We ran r²SCAN+rVV10 on Ag2Bi2Al2S3Cl8 (space group P-62c, #190) and found that its field gradient Vzz (Bi) is -37.5 ×10²¹ V/m², its field gradient's asymmetry (Bi) is 0.00, its quadrupole coupling size (Bi) is 382 MHz, its highest NQR line (Bi) is 63.7 MHz, its field gradient Vzz (Al) is -1.11 ×10²¹ V/m² and its field gradient's asymmetry (Al) is 0.00.
When PdSi4P4 (space group P1, #1) is calculated with r2SCAN, the absorption of a small sphere in water (400 to 700 nm) is 7.9 μm²/μm³ and the absorption of a small sphere in water (700 to 1350 nm) is 2.6 μm²/μm³.
When La6InTe5 (space group C2/m, #12) is calculated with r²SCAN+rVV10, the elastic constant (C11) is 93.3 GPa, the elastic constant (C12) is 29.6 GPa, the elastic constant (C13) is 46.2 GPa, the elastic constant (C22) is 93.0 GPa, the elastic constant (C23) is 46.0 GPa and the elastic constant (C33) is 76.0 GPa.
We ran r2SCAN on La6Co2Al (space group Immm) and found that its mean Bader basin volume (La) is 29.0 Å³, its mean Bader basin volume (Co) is 23.4 Å³ and its mean Bader basin volume (Al) is 33.9 Å³.
We ran r2SCAN on La3Mg2Ga9 (space group Immm) and found that its elastic constant (C11) is 140 GPa, its elastic constant (C12) is 51.0 GPa, its elastic constant (C13) is 37.4 GPa, its elastic constant (C22) is 93.5 GPa, its elastic constant (C23) is 45.4 GPa and its elastic constant (C33) is 110 GPa.
We ran r²SCAN+rVV10 on MoSAt (space group F-43m, #216) and found that its energy of formation is -0.61 eV/atom.
When vanadyl phosphate (VO(PO4)) (space group C2/m, #12) is calculated with r²SCAN+rVV10, the electrons per atom (filled shells, V 3d) is 2.9, the band centre from the valence band top (filled shells, V 3d) is -3.91 eV, the electrons per atom (filled shells, P 3p) is 1.0, the band centre from the valence band top (filled shells, P 3p) is -5.54 eV, the electrons per atom (filled shells, O 2p) is 4.8 and the band centre from the valence band top (filled shells, O 2p) is -3.15 eV.
When Y2Pt5B (space group Cm, #8) is calculated with r2SCAN, the elastic constant (C44) is 35.6 GPa, the elastic constant (C55) is 47.5 GPa, the elastic constant (C66) is 34.3 GPa, the elastic constant (C15) is -5.2 GPa, the elastic constant (C25) is -6.3 GPa and the elastic constant (C35) is -26.1 GPa.
We ran r2SCAN on Ag4Zn4Ga (space group I4/mmm, #139) and found that its interband ε2 (0.5 eV) is 70, its interband ε2 (0.75 eV) is 59, its interband ε2 (1 eV) is 44, its interband ε2 (1.25 eV) is 32, its interband ε2 (1.5 eV) is 26 and its interband ε2 (2 eV) is 16.
When Pd2InSn2 (space group Pmmn) is calculated with r2SCAN, the electrons per atom (filled shells, Pd 4d) is 9.4, the band centre from the Fermi level (filled shells, Pd 4d) is -3.72 eV, the electrons per atom (filled shells, In 5s) is 1.1, the band centre from the Fermi level (filled shells, In 5s) is -6.27 eV, the electrons per atom (filled shells, In 5p) is 2.0 and the band centre from the Fermi level (filled shells, In 5p) is -4.14 eV.
We ran r²SCAN+rVV10 on SiH2S (space group Pmmn, #59) and found that its mean Bader basin volume (Si) is 6.1 Å³, its mean Bader basin volume (H) is 11.6 Å³ and its mean Bader basin volume (S) is 34.5 Å³.
We ran r2SCAN on hexagonal WC (space group P-6m2) and found that its absorption of a small sphere in water (400 to 700 nm) is 4.7 μm²/μm³ and its absorption of a small sphere in water (700 to 1350 nm) is 2.3 μm²/μm³.